Calculated properties

La2TeI2 (space group R-3m, #166) by r2SCAN+D4 => bulk modulus B_0 19 GPa
barium cobalt chromium oxide (Ba16Co15CrO48) (space group P-1, #2) by r2SCAN+U => bulk modulus B_0 92 GPa
lanthanum iridium boride (La2Ir5B4) (space group Fmmm, #69) by r2SCAN => bulk modulus B_0 218 GPa
Ho2Sn2O7 pyrochlore by r2SCAN => bulk modulus B_0 191 GPa
mercury thallium telluride (Hg6Tl2Te) (space group Fmmm, #69) by r2SCAN => bulk modulus B_0 24 GPa
antiperovskite Li3OCl by r2SCAN => bulk modulus B_0 57 GPa
Zr5Mo (space group C2/m) by r2SCAN => bulk modulus B_0 98 GPa
VW3 intermetallic (space group Fm-3m, #225) by r2SCAN => bulk modulus B_0 292 GPa
Ta2NbRh3 intermetallic (space group Pmma, #51) by r2SCAN => bulk modulus B_0 247 GPa
Ta3Pt (space group Pm-3n) by r2SCAN => bulk modulus B_0 240 GPa
protactinium vanadium oxide (PaVO5) (space group C2/c, #15) by r2SCAN => bulk modulus B_0 33 GPa
LiCu3TiTe4 (space group P-43m) by r2SCAN+rVV10 => bulk modulus B_0 44 GPa
lanthanum lead nitride (La6Pb3N2) (space group I4/mmm, #139) by r2SCAN => bulk modulus B_0 55 GPa
Sr3Cu4Zn4 intermetallic (space group Immm, #71) by r2SCAN+rVV10 => bulk modulus B_0 55 GPa
lithium niobium nitride (LiNbN2) (space group Pnma, #62) by r2SCAN => bulk modulus B_0 119 GPa
lithium strontium iodide (Li2SrI4) (space group Cmmm, #65) by r2SCAN+rVV10 => bulk modulus B_0 18 GPa
Nb3Tc (space group P4/mmm) by r2SCAN => bulk modulus B_0 214 GPa
HfS3 (space group P21/m) by r2SCAN+D4 => bulk modulus B_0 41 GPa
barium zirconium sulfide (Ba2Zr3S8) (space group C2/m, #12) by r2SCAN => bulk modulus B_0 52 GPa
Na2Sn(SO4)2 (space group R-3m, #166) by r2SCAN => bulk modulus B_0 53 GPa
hafnium titanium nitride (HfTi4N6) (space group Cmcm, #63) by r2SCAN => bulk modulus B_0 267 GPa
potassium zirconium oxide (K2ZrO3) (space group Pnma, #62) by r2SCAN => bulk modulus B_0 50 GPa
SrAlSiH (space group P3m1, #156) by r2SCAN+rVV10 => bulk modulus B_0 57 GPa
SrLa8MgSi6O26 (space group P3) by r2SCAN => bulk modulus B_0 121 GPa